ωB97M-V/C-PCM//B3LYP-D4 predicts that aqueous Si–N cleavage in a silicon nitride cluster model (ring Si(OH)2NH(SiH2NH)2, site Si(OH)2-NH, etching species OH⁻) (3 extra explicit H2O, [etchant] = 1 M, associative pathway) (remark: this method missed its lab check; ωB97M-V's Si-N barriers are far below those from measured etch rates) has a Gibbs free energy barrier at 25 °C (largest rise from the reactants or any preceding minimum) of 50.0 kJ/mol and a log10 of the reaction rate per bond in 1/s from the Eyring equation at 25 °C with 1 M etchant of 4.0.
DLPNO-CCSD(T)/CBS//B3LYP-D4 plus ωB97M-V/SMD solvation predicts that the aqueous cleavage of the Si-H bond of Si(SiH3)F2-H (a cluster model of silicon) by HF (3 further explicit waters, etchant at 1 mol/L, associative path) (remark: this method missed its lab check) has a Gibbs free energy barrier at 25 °C (largest rise from the reactants or any preceding minimum) of 58.6 kJ/mol and a log10 of the reaction rate per bond in 1/s from the Eyring equation at 25 °C with 1 M etchant of 2.5.
LC-ωPBE-D3(BJ)/SMD//B3LYP-D4 predicts that the cleavage of the Si–Si bond in the Si cluster model SiH(OH)2-SiH3 by aqueous HF2⁻ (3 extra explicit H2O, [etchant] = 1 M, associative pathway) (remark: this method missed its lab check) has a Gibbs free energy barrier at 25 °C (largest rise from the reactants or any preceding minimum) of 77.2 kJ/mol and a log10 of the reaction rate per bond in 1/s from the Eyring equation at 25 °C with 1 M etchant of -0.7.
LC-ωPBE-D3(BJ)/SMD//B3LYP-D4 gives silicon–carbon bond cleavage by the F⁻ ion in water for SiC or SiCO modeled as the cluster Si(OH)3-CH2SiH3 (3 extra explicit H2O, [etchant] = 1 M, associative pathway) (remark: this method missed its lab check) a Gibbs free energy barrier at 25 °C (largest rise from the reactants or any preceding minimum) of 155.9 kJ/mol and a log10 of the reaction rate per bond in 1/s from the Eyring equation at 25 °C with 1 M etchant of -14.5.
r²SCAN-D4/SMD//B3LYP-D4 gives the HF-promoted aqueous-phase hydrolysis of the Si-O linkage in the SiF3-OSi(OH)3 cluster representing SiO2 (3 extra explicit H2O, [etchant] = 1 M, associative pathway) (remark: this method missed its lab check) an effective activation Gibbs energy at 25 °C (maximum rise above the lowest preceding minimum, reactants and off-path minima included) of 51.1 kJ/mol and a log10 of the reaction rate per bond in 1/s from the Eyring equation at 25 °C with 1 M etchant of 3.8.
ωB97M-V/SMD//B3LYP-D4 predicts that the cleavage of the Si–Si bond in the Si cluster model Si(OH)3-SiH3 by aqueous OH⁻ (1 further explicit water, etchant at 1 mol/L, associative path) (remark: this method missed its lab check; with so few waters the separated reactants lie too high, so the etchant seems too reactive) has a Gibbs free energy barrier at 25 °C (largest rise from the reactants or any preceding minimum) of 45.9 kJ/mol and a log10 of the reaction rate per bond in 1/s from the Eyring equation at 25 °C with 1 M etchant of 4.8.
r²SCAN-D4/SMD//B3LYP-D4 predicts that the aqueous cleavage of the Si-O bond of Si(OSiH3)(OH)2-OSiH3 (a cluster model of SiO2) by HF (6 further explicit waters, etchant at 1 mol/L, associative path) (remark: this method missed its lab check) has a Gibbs free energy barrier at 25 °C (largest rise from the reactants or any preceding minimum) of 52.1 kJ/mol and a log10 of the reaction rate per bond in 1/s from the Eyring equation at 25 °C with 1 M etchant of 3.7.
r²SCAN-D4/SMD//B3LYP-D4 gives the cleavage of the Si–H bond in the Si(OSiH3)3–H cluster model of native silicon oxide by H2F3⁻ in aqueous solution (3 extra explicit H2O, [etchant] = 1 M, associative pathway) (remark: this method missed its lab check; B3LYP-D4 and ωB97M-V disagree, so the saddle may be misplaced) a Gibbs free energy barrier at 25 °C (largest rise from the reactants or any preceding minimum) of 67.1 kJ/mol and a log10 of the reaction rate per bond in 1/s from the Eyring equation at 25 °C with 1 M etchant of 1.0.
PBE0-D3(BJ)/SMD//B3LYP-D4 predicts that the aqueous cleavage of the Si-O bond of Si(CH3)3-OSi(OH)3 (a cluster model of a silylated oxide or low-k film) by F⁻ with NH4⁺ (3 additional explicit water molecules, 1 M preassociated etchant, associative pathway) (remark: this method missed its lab check) has a Gibbs free energy barrier at 25 °C (largest rise from the reactants or any preceding minimum) of 90.5 kJ/mol and a log10 of the Eyring rate constant per bond (s⁻¹) at 25 °C and 1 M preassociated etchant of -3.1.
LC-ωPBE-D3(BJ)/SMD//B3LYP-D4 predicts that the aqueous cleavage of the P-O bond of PO(OH)2-OSi(OH)3 (a cluster model of phosphosilicate glass) by water (helped by H3PO4) (3 extra explicit H2O, [etchant] = 1 M, associative pathway) (remark: this method missed its lab check) has a Gibbs free energy barrier at 25 °C (largest rise from the reactants or any preceding minimum) of 102.0 kJ/mol and a log10 of the reaction rate per bond in 1/s from the Eyring equation at 25 °C with 1 M etchant of -5.1.
ωB97M-V/C-PCM//B3LYP-D4 gives the reaction of Si(OH)3-OPO(OH)2 (phosphosilicate glass model cluster) with HF in water to break the Si–O bond (3 extra explicit H2O, [etchant] = 1 M, associative pathway) (remark: this method missed its lab check) a Gibbs free energy barrier at 25 °C (largest rise from the reactants or any preceding minimum) of 36.3 kJ/mol and a log10 of the reaction rate per bond in 1/s from the Eyring equation at 25 °C with 1 M etchant of 6.4.
PBE0-D3(BJ)/SMD//B3LYP-D4 predicts that the aqueous cleavage of the Si-H bond of Si(SiH3)(CH3)(OH)-H (a cluster model of silicon with carbon) by HF (3 extra explicit H2O, [etchant] = 1 M, associative pathway) (remark: this method missed its lab check) has a Gibbs free energy barrier at 25 °C (largest rise from the reactants or any preceding minimum) of 69.7 kJ/mol and a log10 of the reaction rate per bond in 1/s from the Eyring equation at 25 °C with 1 M etchant of 0.6.